orthorhombic Y₂NiPt₂ (space group Immm) was studied in r²SCAN, where its interband ε2 (3 eV) equals 9.9 and its interband ε2 (5 eV) equals 8.0.
Within r2SCAN+rVV10 shifted to the HSE06 gap, trigonal LuTeI (space group P3m1) is found to have a refractive index at 589 nm (across c) of 2.75 and a refractive index at 589 nm (along c) of 2.50.
Within r²SCAN, B2 PdAl (space group Pm-3m) is found to have a plasma frequency of 8.32 eV, a rms Fermi velocity of 11.3 ×10⁵ m/s and a resistivity times mean free path of 8.13 ×10⁻¹⁶ Ω m².
Within r²SCAN, tetragonal Y₄ScAg₅ (space group P4/mmm) is found to have a calculated band gap of 0.00 eV.
trigonal Cs₃Ag₂BiBr₈ (space group P3̄m1) was studied in r2SCAN+rVV10, where its mean Bader charge (Cs) equals 0.87 e, its mean Bader charge (Ag) equals 0.49 e, its mean Bader charge (Bi) equals 1.46 e and its mean Bader charge (Br) equals -0.63 e.
orthorhombic SrAg₂InSn (space group Imm2) was studied in r²SCAN, where its interband ε2 (0.5 eV) equals 18, its interband ε2 (0.75 eV) equals 22, its interband ε2 (1 eV) equals 18, its interband ε2 (1.25 eV) equals 15, its interband ε2 (1.5 eV) equals 16 and its interband ε2 (2 eV) equals 17.
hexagonal Hf₆NbBi₂ (space group P6̄2m) was studied in r²SCAN, where its permittivity at 633 nm (ε1) equals 2.8 and its permittivity at 633 nm (ε2) equals 26.
Within r²SCAN, hexagonal Ca₅Bi₃O₁₂ (space group P6̄2m) is found to have an absorption of a small sphere in water (400 to 700 nm) of 1.7 μm²/μm³ and an absorption of a small sphere in water (700 to 1350 nm) of 2.6 μm²/μm³.
MnCoRuGa (space group F-43m) was studied in r²SCAN, where its permittivity at 633 nm (ε1) equals 12 and its permittivity at 633 nm (ε2) equals 28.
Within r²SCAN, cubic V₆MnFe (space group Pm3̄) is found to have a states at the Fermi level of 0.78 per eV per atom.
Within r2SCAN+rVV10, rhombohedral Y₈GeTe₃S₃ (space group R3̄m) is found to have an absorption of a small sphere in water (400 to 700 nm) of 23 μm²/μm³ and an absorption of a small sphere in water (700 to 1350 nm) of 11 μm²/μm³.
Cu6NbO8 (space group F222) was studied in r2SCAN+U, where its states at the Fermi level equals 0.049 per eV per atom.
Within r2SCAN shifted to the HSE06 gap with spin–orbit coupling, rhombohedral Ac₂GeAt₂ (space group R3̄m) is found to have a refractive index at long wavelengths of 3.24, an electronic permittivity of 10.5, a refractive index at 589 nm of 2.56, a birefringence at long wavelengths of 0.577, a birefringence at 589 nm of 0.759 and an onset of direct absorption at 1 per μm of 0.72 eV.
Within HSE, rhombohedral LiNbCl₆ (lithium hexachloroniobate) (space group R3̄) is found to have a calculated least direct gap of 3.24 eV and a calculated band gap with spin-orbit coupling of 3.10 eV.
trigonal CsAu₃S₂ (space group P3̄m1) was studied in HSE, where its calculated least direct gap equals 2.70 eV, its calculated band gap with spin-orbit coupling equals 2.40 eV and its calculated least direct gap with spin-orbit coupling equals 2.40 eV.
Within r²SCAN, monoclinic KSb₃O₅ (space group P2₁/c) is found to have an energy above hull of 0.0 meV/atom, a cohesive energy of 4.06 eV/atom, a density of 4.68 g/cm³ and a formation energy with spin-orbit coupling of -1.528 eV/atom. Experiment gives it a density of 4.84 g/cm³.